Within r2SCAN meta-GGA, a (102)-oriented surface of BaZrTe3 (space group Pnma, orthorhombic) is found to have a surface energy per unit area of 0.34 J/m2.